Computed values

formula; space group; system; theory; γ_surf [J m⁻²]
ZnBe3O4(100) slab; I-42m, tetragonal; t_film = 4.0 Å; r2SCAN+D3(BJ)-ATM; 3.28